Calculated properties

r2SCAN run on hexagonal UPt3 finished: ⟨q_Bader⟩(U) = 1.80 e, ⟨q_Bader⟩(Pt) = -0.60 e
r2SCAN run on CeEuNi2Sn4 (Amm2) finished: ⟨q_Bader⟩(Ce) = 1.46 e, ⟨q_Bader⟩(Eu) = 1.32 e, ⟨q_Bader⟩(Ni) = -0.64 e, ⟨q_Bader⟩(Sn) = -0.38 e
r2SCAN run on Pd2CuAl (Fm-3m) finished: ⟨q_Bader⟩(Pd) = -1.02 e, ⟨q_Bader⟩(Cu) = 0.18 e, ⟨q_Bader⟩(Al) = 1.86 e
r2SCAN run on Ca3Mg9Rh2 (Immm) finished: ⟨q_Bader⟩(Ca) = 1.26 e, ⟨q_Bader⟩(Mg) = 0.58 e, ⟨q_Bader⟩(Rh) = -4.51 e
r2SCAN run on Au14GaSb (Amm2) finished: ⟨q_Bader⟩(Au) = -0.10 e, ⟨q_Bader⟩(Ga) = 0.72 e, ⟨q_Bader⟩(Sb) = 0.62 e
r²SCAN+rVV10 run on Ta2NiSe6 (C2/m) finished: ⟨q_Bader⟩(Ni) = 0.35 e, ⟨q_Bader⟩(Ta) = 1.82 e, ⟨q_Bader⟩(Se) = -0.66 e
r2SCAN run on SrHfAs2 (R-3m) finished: ⟨q_Bader⟩(Sr) = 1.39 e, ⟨q_Bader⟩(Hf) = 1.90 e, ⟨q_Bader⟩(As) = -1.64 e
r2SCAN run on PdSb2 (Pnnm) finished: ⟨q_Bader⟩(Pd) = -0.55 e, ⟨q_Bader⟩(Sb) = 0.27 e
r²SCAN+rVV10 run on C11H17N3O3 (Pc) finished: ⟨q_Bader⟩(C) = 0.57 e, ⟨q_Bader⟩(H) = 0.07 e, ⟨q_Bader⟩(O) = -1.23 e, ⟨q_Bader⟩(N) = -1.30 e
r2SCAN run on Sc2Pt2Sn (C2/c) finished: ⟨q_Bader⟩(Sc) = 1.63 e, ⟨q_Bader⟩(Pt) = -1.53 e, ⟨q_Bader⟩(Sn) = -0.20 e
r²SCAN+U run on Li2CuCl4 (C2/m) finished: ⟨q_Bader⟩(Li) = 0.92 e, ⟨q_Bader⟩(Cu) = 1.02 e, ⟨q_Bader⟩(Cl) = -0.71 e
r2SCAN run on Ba(SCN)2 (C2/c) finished: ⟨q_Bader⟩(Ba) = 1.63 e, ⟨q_Bader⟩(C) = 0.54 e, ⟨q_Bader⟩(N) = -1.47 e, ⟨q_Bader⟩(S) = 0.11 e